Relaxed structures from a DFT study of Zn on Si's site near the interface of amorphous SiO2 on amorphous InGaZnO4 (model 2)

They can include metastable forms and reference structures, such as a clean host or a free molecule. Learned potentials proposed many of the starting structures, and made any amorphous part.

A periodic cell (Ga20In20O150Si34Zn21), relaxed in r2SCAN:
245
Lattice="11 0 0 0 11 0 0 0 26.7144" pbc="T T T"
O 0.482 7.347 0.013
In 8.419 5.62 0.056
O 6.948 1.246 0.159
Zn 8.926 1.026 0.277
Zn 5.519 0.01 0.543
O 7.221 3.799 0.542
Zn 10.626 3.393 0.585
O 6.92 6.888 0.845
O 10.183 7.181 0.774
Zn 2.477 7.485 1.014
O 6.581 9.405 1.018
O 9.6 10.331 1.079
Ga 2.584 10.698 1.055
Zn 2.211 2.698 1.675
O 3.971 6.44 1.709
O 1.787 9.193 1.738
O 9.459 2.306 1.763
O 4.202 0.21 1.941
O 0.804 4.171 2.031
O 1.529 0.938 2.092
O 8.991 5.29 2.127
Zn 10.822 6.176 2.328
Zn 10.534 0.771 2.51
In 8.12 9.527 2.465
In 7.897 3.431 2.623
In 5.757 6.756 2.613
O 1.521 6.876 2.874
O 3.386 3.404 2.97
In 2.933 5.381 3.239
O 6.578 2.131 3.533
O 7.531 7.732 3.499
Ga 4.622 10.35 3.491
O 8.943 0.027 3.595
Ga 1.762 8.632 3.554
O 6.766 5.154 3.684
Ga 8.512 6.005 3.846
O 3.64 8.826 3.824
O 6.436 10.266 3.849
In 0.118 3.645 3.939
Zn 4.732 2.473 3.961
Zn 1.953 0.821 4.192
O 0.231 1.667 4.324
O 9.152 4.035 4.438
O 10.151 6.636 4.374
O 3.874 0.691 4.544
O 4.485 6.339 4.453
O 0.969 10.021 4.546
Ga 7.328 0.818 4.599
O 1.583 4.71 5.134
Zn 10.09 0.132 5.21
Zn 6.915 8.715 5.242
Ga 5.76 5.194 5.355
O 1.829 7.803 5.534
Ga 3.766 7.808 5.516
O 4.568 3.718 5.567
O 8.674 1.393 5.782
In 0.279 6.383 6.146
O 5.097 9.086 6.067
O 8.42 9.598 6.088
Ga 2.805 3.678 6.184
O 6.678 6.792 6.163
O 6.211 1.007 6.315
O 2.447 1.859 6.383
Ga 1.14 9.495 6.412
In 9.061 3.318 6.479
O 7.048 4.281 6.453
In 4.298 0.157 6.555
O 0.062 10.991 6.915
O 9.572 5.368 7.143
O 4.005 6.726 7.064
Zn 6.182 2.749 7.323
O 2.723 9.895 7.263
Zn 7.904 0.466 7.401
Ga 0.93 1.516 7.43
Ga 7.759 5.851 7.358
O 10.911 8.354 7.445
O 10.931 3.062 7.454
Zn 5.593 7.781 7.562
Ga 9.097 8.883 7.602
O 2.839 4.174 7.945
O 8.059 2.355 8.198
O 1.088 6.138 8.215
Ga 2.993 6.014 8.397
O 8.229 7.46 8.391
O 4.434 0.657 8.627
Zn 0.084 4.522 8.74
O 8.405 10.168 8.807
Zn 3.346 2.534 8.884
O 5.412 3.107 9.045
O 1.678 1.448 9.119
O 7.207 5.301 9.101
O 5.424 8.764 9.123
Ga 0.68 7.861 9.241
In 3.547 9.755 9.194
O 2.59 7.79 9.572
O 4.192 5.808 9.839
Ga 8.74 6.22 9.847
Ga 8.62 2.756 9.876
Ga 5.671 4.694 9.948
O 0.522 9.618 10.053
Zn 9.852 10.611 10.065
O 9.97 1.546 10.208
O 9.512 4.434 10.19
O 10.349 7.121 10.264
In 7.051 8.978 10.342
In 5.278 1.38 10.468
Ga 0.71 2.018 10.543
O 1.051 3.851 10.828
O 3.68 2.663 10.872
O 7.366 2.195 11.143
O 3.506 10.626 11.089
Ga 3.72 7.126 11.157
O 7.901 7.153 11.218
O 6.113 10.664 11.336
O 8.746 9.771 11.55
Ga 2.747 3.958 11.671
O 5.909 4.779 11.781
In 1.582 10.145 11.769
Zn 10.593 4.705 11.944
O 5.322 7.901 11.904
O 0.921 1.131 12.126
O 2.994 5.725 12.252
In 9.676 7.978 12.285
O 2.721 8.301 12.306
In 7.65 0.434 12.467
Zn 6.916 3.424 12.703
In 6.701 6.448 12.808
In 4.41 9.677 12.783
O 10.796 6.329 12.881
Zn 1.481 7.08 13.201
O 0.315 9.095 13.328
O 2.585 3.463 13.44
O 6.201 1.855 13.505
O 10.329 3.477 13.614
O 8.073 4.762 13.565
O 2.45 10.52 13.829
O 8.995 0.721 13.895
In 0.954 2.133 13.912
O 8.18 7.613 13.866
O 5.628 10.491 14.212
In 3.477 5.116 14.278
O 5.285 6.264 14.437
Si 1.149 9.883 14.518
Si 9.17 4.108 14.595
Si 5.624 1.009 14.772
O 0.181 0.098 15.041
O 2.183 6.532 15.111
O 4.156 1.554 15.203
Si 9.539 10.994 15.195
Si 8.177 8.123 15.402
O 9.009 9.495 15.403
O 8.301 3.037 15.455
O 1.656 2.527 15.744
Si 5.305 7.274 15.742
O 4.03 8.271 15.661
O 9.857 5.019 15.764
O 6.607 8.188 15.828
O 1.441 8.939 15.789
O 6.59 1.175 16.076
Si 3.19 2.446 16.12
O 3.935 4.002 16.138
Si 2.526 7.791 16.097
O 9.184 0.804 16.539
Si 7.979 1.876 16.528
O 8.835 7.215 16.545
O 5.1 6.25 16.983
Si 9.415 5.825 17.102
Si 4.663 4.765 17.439
O 3.203 1.969 17.648
O 2.547 7.535 17.677
O 5.935 3.942 17.912
O 7.956 2.431 18.04
O 8.294 5.053 17.982
O 10.624 6.167 18.118
O 0.767 0.752 18.29
Si 7.411 3.842 18.583
O 3.585 4.818 18.613
Si 2.01 1.759 18.714
O 9.896 9.726 19.089
O 1.346 3.154 19.189
Si 2.585 7.878 19.261
Si 10.841 0.027 19.423
O 2.999 9.406 19.561
Si 10.851 6.5 19.697
O 1.146 7.45 19.842
O 2.864 1.063 19.899
O 3.67 6.977 20.036
Si 3.733 5.373 20.139
O 9.883 1.095 20.195
O 7.363 3.847 20.194
O 9.65 7.393 20.337
Si 9.253 8.96 20.416
O 0.03 5.074 20.466
O 0.903 10.505 20.54
Si 2.499 10.622 20.519
Si 1.177 3.927 20.606
O 7.64 9.048 20.643
O 5.151 5.028 20.741
O 2.551 4.7 20.99
Si 6.409 4.319 21.428
Si 9.336 0.547 21.633
O 7.715 0.52 21.678
O 0.931 2.772 21.707
O 9.723 9.927 21.68
O 5.504 10.016 21.749
Si 7.102 10.007 21.865
O 3.034 10.645 22.017
O 5.849 3.051 22.27
O 7.107 5.425 22.347
O 9.962 1.445 22.81
Si 4.405 10.496 22.829
Si 0.373 2.194 23.104
O 9.353 4.824 23.442
O 8.694 7.344 23.379
O 7.484 9.59 23.392
O 4.96 0.858 23.52
Si 8.093 5.835 23.566
Si 5.324 2.433 23.657
O 4.092 9.347 23.9
O 1.268 1.143 23.984
O 0.36 3.409 24.14
O 0.63 6.029 24.091
O 3.95 3.132 24.214
Si 8.597 8.728 24.215
Si 10.646 4.833 24.41
O 9.963 9.477 24.58
O 6.485 2.71 24.772
O 7.398 5.716 24.996
Zn 2.056 6.198 25.219
Si 3.991 8.903 25.436
Si 1.089 1.218 25.601
O 7.988 8.418 25.718
Si 3.478 3.33 25.758
O 2.776 7.902 25.774
O 5.366 8.11 25.753
O 10.16 4.719 25.993
O 2.89 4.747 26.105
O 10.653 1.718 26.164
O 2.3 2.207 26.249
O 1.361 10.748 26.237
Si 6.372 2.719 26.398
In 10.82 9.291 26.424
O 3.936 10.225 26.378
Si 6.689 8.191 26.626
O 4.756 2.841 26.698

A periodic cell (Ga20In20O150Si34Zn21, charge -2), relaxed in r2SCAN:
245
Lattice="11 0 0 0 11 0 0 0 26.7144" pbc="T T T"
O 7.056 1.274 0.147
O 1.07 7.109 0.091
In 10.996 8.99 0.092
Zn 9.045 1.089 0.24
O 3.657 9.147 0.161
Zn 10.684 3.465 0.51
O 7.244 3.807 0.507
O 6.658 6.857 0.713
Zn 5.881 0.037 0.962
Zn 2.715 7.58 0.954
O 6.896 9.427 0.968
O 9.809 10.543 1.047
Ga 2.583 10.525 1.097
O 9.81 7.87 1.497
Zn 2.332 2.656 1.607
Zn 0.028 6.351 1.623
O 4.249 0.081 1.842
O 9.547 2.409 1.782
O 3.932 6.386 1.76
O 1.569 9.159 1.844
O 0.94 4.159 1.905
O 9.066 5.356 2.019
O 1.643 0.908 2.09
In 8.572 9.258 2.345
Zn 10.59 0.766 2.43
In 7.948 3.496 2.617
In 5.733 6.732 2.61
O 3.403 3.386 2.997
O 1.263 6.731 3.146
In 2.827 5.357 3.207
O 6.604 2.099 3.405
O 7.444 7.714 3.453
Ga 4.548 10.271 3.499
O 6.809 5.141 3.625
Ga 1.595 8.515 3.602
O 8.923 10.899 3.57
In 0.138 3.632 3.742
Ga 8.624 6.136 3.718
O 3.518 8.772 3.798
O 6.345 10.244 3.808
Zn 4.776 2.455 3.947
Zn 1.926 0.759 4.114
O 0.234 1.666 4.258
Ga 7.343 0.732 4.438
O 9.26 4.136 4.39
O 3.832 0.674 4.481
O 4.453 6.286 4.452
O 0.91 9.99 4.584
O 9.752 6.96 4.865
Zn 10.107 0.159 5.136
O 1.542 4.633 5.134
Zn 6.886 8.714 5.13
Ga 5.793 5.173 5.288
Ga 3.724 7.76 5.489
O 4.608 3.677 5.585
O 1.795 7.789 5.612
O 8.636 1.399 5.654
O 5.035 9.065 6.023
Ga 2.813 3.644 6.145
In 0.25 6.335 6.1
O 8.261 9.648 6.146
O 6.163 1.01 6.246
O 6.633 6.765 6.161
O 2.493 1.823 6.431
In 9.084 3.285 6.391
O 7.094 4.255 6.38
Ga 1.097 9.479 6.433
In 4.266 0.153 6.508
O 0.006 10.992 6.903
O 3.965 6.735 7.077
Zn 6.165 2.743 7.229
Zn 7.85 0.416 7.274
O 9.57 5.272 7.258
Ga 7.769 5.828 7.296
O 2.672 9.936 7.28
Ga 0.936 1.474 7.42
O 10.913 2.993 7.447
Zn 5.58 7.773 7.509
O 10.879 8.369 7.493
Ga 9.064 8.859 7.552
O 2.834 4.142 7.914
O 8.052 2.291 8.131
O 1.068 6.116 8.202
Ga 2.964 5.97 8.372
O 8.221 7.434 8.365
O 4.446 0.61 8.612
Zn 10.987 4.521 8.643
Zn 3.338 2.492 8.837
O 8.382 10.142 8.801
O 5.413 3.08 8.984
O 1.668 1.407 9.124
O 7.176 5.281 9.055
O 5.412 8.7 9.116
Ga 0.651 7.823 9.223
In 3.553 9.714 9.16
O 2.565 7.772 9.589
Ga 8.6 2.713 9.803
O 4.139 5.75 9.842
Ga 8.713 6.178 9.799
Ga 5.647 4.665 9.896
Zn 9.845 10.59 10.011
O 0.478 9.563 10.079
O 9.943 1.518 10.22
O 9.475 4.388 10.185
O 10.338 7.049 10.259
In 7.086 8.976 10.255
In 5.302 1.354 10.404
Ga 0.686 1.997 10.525
O 3.702 2.636 10.836
O 1.048 3.806 10.867
O 7.35 2.16 11.102
Ga 3.684 7.092 11.141
O 3.498 10.576 11.068
O 7.883 7.137 11.174
O 6.111 10.626 11.319
O 8.749 9.748 11.537
Ga 2.759 3.913 11.648
O 5.903 4.743 11.741
In 1.579 10.108 11.746
Zn 10.575 4.692 11.897
O 5.283 7.844 11.914
O 0.909 1.092 12.103
In 9.671 7.945 12.231
O 2.97 5.683 12.254
O 2.702 8.266 12.319
In 7.666 0.413 12.419
Zn 6.908 3.389 12.661
In 4.424 9.648 12.742
In 6.689 6.418 12.755
O 10.77 6.295 12.883
Zn 1.463 7.031 13.176
O 0.296 9.06 13.317
O 2.635 3.391 13.426
O 6.191 1.829 13.497
O 8.08 4.732 13.519
O 10.35 3.46 13.606
O 8.166 7.581 13.832
O 2.434 10.507 13.813
O 8.999 0.741 13.859
In 0.97 2.102 13.872
O 5.603 10.459 14.216
In 3.48 5.062 14.259
O 5.303 6.179 14.431
Si 1.139 9.849 14.491
Si 9.176 4.092 14.557
Si 5.619 0.979 14.763
O 0.166 0.049 15.032
O 2.181 6.477 15.095
O 4.16 1.512 15.248
Si 9.526 10.992 15.155
O 8.924 9.521 15.345
O 8.29 3.03 15.415
Si 8.178 8.103 15.358
O 4.046 8.204 15.635
O 1.633 2.455 15.729
O 9.85 5.003 15.742
Si 5.311 7.194 15.726
O 6.622 8.092 15.841
O 1.458 8.9 15.755
O 6.601 1.152 16.061
Si 3.156 2.383 16.145
Si 2.533 7.745 16.059
O 3.873 3.952 16.16
O 9.193 0.805 16.505
Si 7.987 1.873 16.492
O 8.941 7.259 16.49
O 5.083 6.185 16.976
Si 9.388 5.826 17.062
Si 4.617 4.714 17.445
O 2.544 7.491 17.64
O 3.145 1.904 17.677
O 8.154 5.104 17.826
O 5.873 3.858 17.911
O 7.98 2.459 17.995
O 10.532 6.079 18.174
O 0.746 0.702 18.428
Si 7.383 3.86 18.511
O 3.553 4.806 18.627
Si 2.011 1.7 18.808
Si 2.547 7.868 19.215
O 1.378 3.104 19.288
O 9.882 9.683 19.267
O 2.967 9.399 19.487
Si 10.849 10.974 19.588
Si 10.835 6.465 19.731
O 1.094 7.47 19.768
O 2.898 1.01 19.978
O 3.604 6.981 20.032
O 7.419 3.928 20.116
Si 3.748 5.387 20.142
O 9.892 1.045 20.356
O 9.661 7.336 20.437
O 0.111 5.068 20.513
O 5.231 5.155 20.63
Si 9.281 8.902 20.615
Si 2.555 10.546 20.572
Si 1.234 3.907 20.695
O 0.956 10.462 20.666
O 2.639 4.651 21.04
O 7.689 8.957 20.957
Si 6.515 4.516 21.342
Si 9.369 0.498 21.808
O 0.949 2.784 21.81
O 9.816 9.89 21.836
O 7.75 0.426 21.899
O 3.194 10.412 22.015
O 7.285 5.662 22.136
Si 7.223 9.898 22.235
O 5.989 3.351 22.305
O 5.633 9.768 22.309
O 9.999 1.43 22.948
Si 4.449 10.626 23.001
O 4.985 1.137 23.081
Si 0.406 2.205 23.221
O 9.361 4.756 23.411
O 8.899 7.307 23.424
Si 8.165 5.85 23.491
Si 5.388 2.604 23.589
O 7.829 9.596 23.707
O 1.348 1.148 24.023
O 0.625 6.026 24.051
O 4.026 3.238 24.215
O 0.352 3.421 24.243
Si 10.641 4.868 24.413
Si 8.906 8.592 24.415
O 4.042 10.17 24.476
O 6.534 2.661 24.745
O 3.333 7.571 24.717
O 7.335 5.645 24.834
O 10.272 9.25 24.866
Zn 2.065 6.273 25.235
Si 4.096 8.779 25.345
O 5.709 8.507 25.459
Si 1.211 1.143 25.657
Si 3.523 3.352 25.764
O 8.237 8.063 25.838
O 10.089 4.854 26
O 2.843 4.703 26.142
O 10.806 1.748 26.201
O 2.444 2.134 26.239
O 1.502 10.679 26.263
Si 6.415 2.709 26.369
Si 6.802 8.236 26.573
O 4.82 2.858 26.686
In 8.237 5.637 26.7

A periodic cell (Ga20In20O150Si34Zn21, charge -2), relaxed in r2SCAN:
245
Lattice="11 0 0 0 11 0 0 0 26.7144" pbc="T T T"
In 8.199 5.551 0.003
In 10.869 9.018 0.089
Zn 8.935 1.157 0.246
O 6.936 1.256 0.182
O 0.791 7.049 0.173
Zn 10.696 3.483 0.537
O 7.168 3.786 0.588
Zn 5.598 10.937 0.641
O 6.679 6.811 0.769
Zn 2.577 7.45 0.914
O 6.76 9.398 0.984
Ga 2.614 10.648 1.035
O 9.698 10.601 1.015
Zn 2.323 2.654 1.653
O 9.801 8.057 1.701
O 1.822 9.12 1.72
O 9.513 2.449 1.781
O 3.892 6.394 1.771
Zn 10.864 6.436 1.773
O 0.949 4.134 1.939
O 4.218 0.152 1.965
O 9.063 5.413 2.036
O 1.582 0.909 2.069
Zn 10.534 0.794 2.415
In 8.417 9.389 2.378
In 5.685 6.754 2.646
In 7.944 3.512 2.688
O 3.397 3.392 3.031
O 1.272 6.78 3.147
In 2.804 5.362 3.241
O 6.605 2.162 3.521
O 7.384 7.754 3.479
Ga 1.692 8.555 3.53
Ga 4.596 10.304 3.534
O 6.816 5.176 3.649
O 8.931 10.995 3.581
Ga 8.571 6.213 3.729
In 0.146 3.628 3.78
O 3.591 8.772 3.829
O 6.39 10.268 3.874
Zn 4.759 2.454 3.985
Zn 1.945 0.746 4.077
O 0.267 1.665 4.279
O 9.267 4.123 4.409
O 3.831 0.68 4.541
Ga 7.345 0.777 4.507
O 4.446 6.279 4.47
O 0.965 9.977 4.526
O 9.716 6.95 4.908
Zn 10.118 0.184 5.14
O 1.55 4.654 5.153
Zn 6.882 8.731 5.186
Ga 5.796 5.182 5.316
Ga 3.739 7.767 5.519
O 4.612 3.694 5.626
O 1.817 7.79 5.636
O 8.662 1.41 5.714
In 0.25 6.364 6.118
O 5.045 9.071 6.075
Ga 2.82 3.669 6.181
O 6.637 6.774 6.183
O 8.287 9.666 6.152
O 6.181 1.019 6.289
In 9.097 3.303 6.421
O 7.107 4.269 6.397
Ga 1.129 9.473 6.4
In 4.279 0.162 6.542
O 2.53 1.854 6.5
O 0.047 10.986 6.865
O 3.985 6.72 7.09
Zn 6.173 2.762 7.248
Zn 7.867 0.434 7.316
O 9.587 5.28 7.29
Ga 7.785 5.841 7.306
O 2.677 9.947 7.292
Ga 0.952 1.469 7.426
O 10.925 2.988 7.475
Zn 5.586 7.766 7.546
O 10.893 8.381 7.491
Ga 9.082 8.87 7.555
O 2.815 4.16 7.953
O 8.055 2.317 8.158
O 1.074 6.136 8.219
Ga 2.968 5.988 8.389
O 8.233 7.45 8.375
O 4.455 0.618 8.635
Zn 0.026 4.522 8.662
Zn 3.334 2.485 8.833
O 8.4 10.151 8.812
O 5.414 3.095 9
O 1.665 1.385 9.14
O 7.188 5.298 9.068
O 5.411 8.705 9.144
Ga 0.659 7.84 9.226
In 3.554 9.728 9.172
O 2.575 7.785 9.593
Ga 8.61 2.737 9.822
O 4.159 5.771 9.847
Ga 8.73 6.191 9.805
Ga 5.658 4.681 9.904
Zn 9.859 10.599 10.024
O 0.492 9.576 10.088
O 9.939 1.527 10.245
O 9.482 4.406 10.206
O 10.349 7.069 10.271
In 7.097 8.985 10.264
In 5.307 1.373 10.419
Ga 0.687 2.003 10.527
O 3.691 2.636 10.838
O 1.045 3.816 10.858
O 7.357 2.182 11.113
Ga 3.7 7.115 11.137
O 3.506 10.593 11.079
O 7.896 7.147 11.184
O 6.125 10.641 11.32
O 8.761 9.756 11.543
Ga 2.761 3.931 11.633
O 5.9 4.758 11.755
In 1.589 10.122 11.757
Zn 10.58 4.705 11.905
O 5.296 7.857 11.918
O 0.907 1.101 12.109
O 2.964 5.706 12.231
In 9.68 7.956 12.242
O 2.715 8.283 12.321
In 7.687 0.431 12.408
Zn 6.907 3.404 12.669
In 4.435 9.658 12.74
In 6.7 6.433 12.762
O 10.776 6.303 12.895
Zn 1.464 7.058 13.171
O 0.308 9.071 13.331
O 2.635 3.426 13.415
O 6.218 1.825 13.488
O 10.327 3.458 13.599
O 8.061 4.735 13.561
O 8.182 7.58 13.847
O 2.441 10.519 13.823
O 8.985 0.696 13.888
In 0.965 2.127 13.858
In 3.494 5.108 14.223
O 5.598 10.461 14.219
O 5.308 6.226 14.427
Si 1.148 9.865 14.505
Si 9.168 4.081 14.575
Si 5.62 0.985 14.744
O 0.176 0.068 15.047
O 2.19 6.502 15.084
O 4.155 1.548 15.174
Si 9.539 10.962 15.178
O 8.303 3.006 15.438
Si 8.188 8.087 15.378
O 9.009 9.464 15.39
O 4.047 8.234 15.646
O 1.637 2.529 15.698
Si 5.321 7.237 15.725
O 9.856 4.98 15.76
O 6.623 8.149 15.827
O 1.462 8.918 15.776
O 6.575 1.153 16.061
Si 3.174 2.447 16.063
O 3.931 3.994 16.099
Si 2.538 7.759 16.062
O 9.169 0.762 16.525
Si 7.973 1.842 16.5
O 8.861 7.19 16.527
O 5.119 6.218 16.973
Si 9.412 5.792 17.092
Si 4.659 4.734 17.407
O 3.165 1.979 17.592
O 2.556 7.479 17.639
O 5.921 3.894 17.884
O 7.958 2.399 18.012
O 8.267 5.03 17.951
O 10.607 6.117 18.133
O 0.735 0.74 18.29
Si 7.401 3.805 18.551
O 3.574 4.787 18.576
Si 1.992 1.747 18.673
O 1.339 3.123 19.206
Si 2.614 7.836 19.216
O 9.912 9.693 19.158
Si 10.861 -0.001 19.458
O 3.038 9.369 19.481
Si 10.882 6.454 19.706
O 2.899 1.037 19.802
O 1.183 7.403 19.809
O 3.702 6.943 19.996
Si 3.746 5.338 20.103
O 7.371 3.791 20.159
O 9.921 1.058 20.262
O 9.719 7.354 20.386
Si 2.572 10.6 20.439
O 0.058 5.036 20.481
Si 9.335 8.919 20.515
O 0.978 10.47 20.516
Si 1.2 3.887 20.633
O 5.169 4.974 20.669
O 7.742 8.966 20.82
O 2.578 4.672 20.973
Si 6.434 4.311 21.39
Si 9.411 0.507 21.718
O 0.979 2.745 21.746
O 9.853 9.899 21.749
O 7.796 0.436 21.809
O 5.648 9.872 21.944
O 3.196 10.67 21.885
Si 7.24 9.909 22.074
O 7.147 5.472 22.217
O 5.899 3.084 22.293
Si 4.466 10.502 22.837
O 10.014 1.441 22.867
Si 0.42 2.201 23.17
O 9.309 4.724 23.4
O 8.766 7.252 23.404
O 5.026 0.877 23.474
Si 8.079 5.775 23.513
O 7.719 9.539 23.583
Si 5.35 2.451 23.672
O 3.952 9.444 23.9
O 1.307 1.139 24.025
O 0.547 6.053 24.053
O 3.958 3.115 24.2
O 0.371 3.447 24.158
Si 10.592 4.848 24.389
Si 8.796 8.564 24.365
O 6.487 2.706 24.806
O 10.167 9.218 24.816
O 7.282 5.598 24.878
Zn 1.854 6.261 25.361
Si 4.097 8.927 25.406
O 5.616 8.371 25.533
Si 1.106 1.144 25.655
Si 3.44 3.316 25.739
O 3.059 7.779 25.728
O 8.166 8.08 25.826
O 2.788 4.7 26.049
O 10.037 4.786 25.966
O 10.711 1.796 26.157
O 2.353 2.124 26.253
O 1.352 10.677 26.279
Si 6.33 2.704 26.433
O 4.001 10.197 26.414
Si 6.762 8.182 26.621
O 4.725 2.874 26.701

A periodic cell (Ga20In20O150Si34Zn21, charge -1, net moment 1 μB), relaxed in r2SCAN:
245
Lattice="11 0 0 0 11 0 0 0 26.7144" pbc="T T T"
In 8.214 5.628 0.008
O 7.053 1.276 0.143
O 1.105 7.091 0.078
In 10.985 9.031 0.066
Zn 9.028 1.063 0.235
O 3.585 9.09 0.15
O 7.212 3.812 0.529
Zn 10.667 3.401 0.562
O 6.668 6.883 0.71
Zn 5.924 0.062 1.043
O 6.935 9.442 0.991
Zn 2.712 7.575 1.101
Ga 2.57 10.514 1.092
O 9.805 10.529 1.056
O 9.837 7.838 1.416
Zn 2.306 2.625 1.621
Zn 10.982 6.289 1.648
O 3.967 6.326 1.741
O 4.245 0.027 1.831
O 9.508 2.361 1.783
O 1.529 9.137 1.82
O 0.911 4.14 1.92
O 9.072 5.342 2.018
O 1.633 0.874 2.1
In 8.605 9.212 2.357
Zn 10.572 0.75 2.461
In 7.933 3.464 2.624
In 5.756 6.712 2.611
O 3.398 3.345 2.989
O 1.355 6.738 3.002
In 2.867 5.318 3.225
O 6.591 2.05 3.381
O 7.479 7.681 3.456
Ga 4.542 10.24 3.504
O 6.812 5.114 3.627
Ga 1.572 8.503 3.615
O 8.926 10.86 3.577
Ga 8.63 6.08 3.747
In 0.145 3.637 3.788
O 3.5 8.744 3.759
O 6.344 10.216 3.791
Zn 4.774 2.424 3.953
Zn 1.922 0.77 4.151
O 0.215 1.659 4.25
Ga 7.333 0.702 4.446
O 9.24 4.123 4.387
O 4.468 6.28 4.439
O 3.835 0.647 4.477
O 0.899 9.987 4.576
O 9.874 6.928 4.744
O 1.565 4.647 5.111
Zn 6.891 8.697 5.129
Zn 10.091 0.139 5.152
Ga 5.79 5.157 5.295
Ga 3.714 7.748 5.473
O 8.628 1.39 5.646
O 4.597 3.668 5.559
O 1.78 7.772 5.563
O 5.028 9.05 5.986
Ga 2.81 3.632 6.138
In 0.232 6.339 6.149
O 8.274 9.627 6.137
O 6.165 0.991 6.238
O 6.637 6.752 6.152
O 2.457 1.811 6.373
In 9.069 3.274 6.401
O 7.078 4.24 6.389
Ga 1.089 9.474 6.429
In 4.267 0.135 6.508
O 0.005 10.986 6.902
O 3.953 6.725 7.056
Zn 6.169 2.717 7.247
O 9.557 5.275 7.233
Zn 7.853 0.405 7.283
Ga 7.749 5.814 7.315
O 2.676 9.905 7.259
Ga 0.926 1.479 7.412
O 10.918 3.01 7.418
Zn 5.567 7.768 7.494
O 10.877 8.351 7.477
Ga 9.056 8.852 7.568
O 2.838 4.134 7.9
O 8.054 2.282 8.13
O 1.064 6.102 8.204
Ga 2.964 5.965 8.367
O 8.214 7.42 8.364
O 4.428 0.614 8.599
Zn 10.984 4.506 8.666
Zn 3.337 2.499 8.847
O 8.376 10.135 8.799
O 5.411 3.069 8.989
O 1.666 1.419 9.107
O 7.176 5.266 9.063
O 5.411 8.719 9.084
Ga 0.652 7.824 9.231
In 3.542 9.713 9.159
O 2.564 7.763 9.571
Ga 8.593 2.705 9.811
O 4.148 5.753 9.827
Ga 8.71 6.174 9.808
Ga 5.643 4.653 9.906
Zn 9.833 10.584 10.024
O 0.483 9.571 10.061
O 9.948 1.515 10.196
O 9.476 4.384 10.177
O 10.331 7.056 10.253
In 7.06 8.962 10.273
In 5.283 1.345 10.413
Ga 0.686 1.995 10.52
O 3.695 2.642 10.836
O 1.041 3.81 10.846
O 7.345 2.154 11.102
Ga 3.688 7.089 11.134
O 3.494 10.583 11.059
O 7.879 7.13 11.176
O 6.099 10.623 11.315
O 8.735 9.744 11.535
Ga 2.746 3.915 11.65
O 5.899 4.741 11.745
In 1.573 10.113 11.74
Zn 10.574 4.684 11.905
O 5.29 7.853 11.889
O 0.91 1.098 12.1
O 2.972 5.684 12.244
In 9.663 7.945 12.239
O 2.703 8.267 12.3
In 7.644 0.404 12.432
Zn 6.912 3.389 12.665
In 4.411 9.647 12.745
In 6.685 6.416 12.76
O 10.771 6.297 12.871
Zn 1.463 7.037 13.17
O 0.297 9.064 13.305
O 2.617 3.401 13.424
O 6.183 1.833 13.491
O 8.08 4.735 13.519
O 10.346 3.464 13.606
O 8.163 7.581 13.831
O 2.438 10.501 13.803
O 8.995 0.74 13.851
In 0.961 2.102 13.879
O 5.606 10.465 14.201
In 3.474 5.068 14.257
O 5.292 6.196 14.421
Si 1.138 9.853 14.483
Si 9.174 4.097 14.563
Si 5.615 0.983 14.759
O 0.168 0.06 15.014
O 2.176 6.487 15.084
Si 9.526 10.994 15.147
O 4.157 1.517 15.244
O 8.939 9.516 15.337
O 8.291 3.033 15.418
Si 8.172 8.109 15.357
O 4.037 8.219 15.622
O 1.635 2.461 15.731
O 9.849 5.012 15.744
Si 5.305 7.212 15.717
O 6.613 8.116 15.826
O 1.446 8.906 15.75
O 6.601 1.15 16.053
Si 3.159 2.395 16.141
Si 2.527 7.754 16.05
O 3.875 3.965 16.155
O 9.194 0.804 16.498
Si 7.986 1.869 16.489
O 8.914 7.256 16.496
O 5.085 6.201 16.966
Si 9.389 5.833 17.067
Si 4.626 4.728 17.435
O 2.542 7.501 17.631
O 3.157 1.927 17.677
O 5.885 3.872 17.892
O 8.18 5.094 17.854
O 7.976 2.447 17.996
O 10.538 6.114 18.17
O 0.747 0.743 18.427
Si 7.386 3.851 18.509
O 3.577 4.821 18.632
Si 2.017 1.733 18.803
Si 2.558 7.893 19.201
O 1.388 3.143 19.279
O 9.88 9.729 19.269
O 2.97 9.428 19.465
Si 10.852 0.015 19.586
Si 10.842 6.502 19.724
O 1.11 7.494 19.771
O 2.898 1.044 19.979
O 3.625 7.014 20.017
O 7.398 3.903 20.117
Si 3.764 5.421 20.138
O 9.903 1.089 20.364
O 9.677 7.38 20.442
O 0.113 5.106 20.517
Si 9.291 8.946 20.615
Si 2.558 10.572 20.553
Si 1.244 3.947 20.679
O 5.239 5.189 20.659
O 0.96 10.49 20.659
O 2.641 4.7 21.037
O 7.699 8.996 20.963
Si 6.512 4.503 21.344
Si 9.376 0.544 21.813
O 0.964 2.828 21.805
O 9.821 9.935 21.843
O 7.756 0.469 21.914
O 3.203 10.426 21.995
O 7.324 5.62 22.143
Si 7.232 9.937 22.237
O 5.963 3.343 22.305
O 5.643 9.783 22.324
O 10.005 1.492 22.952
Si 4.439 10.619 23.002
O 4.977 1.125 23.144
Si 0.426 2.244 23.21
O 9.434 4.811 23.43
O 8.897 7.334 23.405
Si 8.192 5.867 23.487
Si 5.379 2.607 23.6
O 7.839 9.633 23.712
O 1.35 1.171 24.014
O 4.013 3.243 24.225
O 0.43 3.477 24.238
O 0.583 6.115 24.302
Si 8.908 8.615 24.4
Si 10.634 4.851 24.51
O 3.984 10.117 24.453
O 3.408 7.494 24.733
O 6.527 2.691 24.755
O 7.376 5.645 24.836
O 10.294 9.246 24.842
Zn 2.145 6.267 25.3
Si 4.101 8.763 25.356
O 5.715 8.564 25.491
Si 1.197 1.144 25.643
Si 3.515 3.329 25.773
O 8.244 8.091 25.825
O 10.068 4.796 26.061
O 10.781 1.74 26.171
O 2.423 2.128 26.249
O 2.834 4.684 26.154
O 1.49 10.68 26.253
Si 6.402 2.709 26.377
Si 6.825 8.269 26.583
O 4.805 2.837 26.696
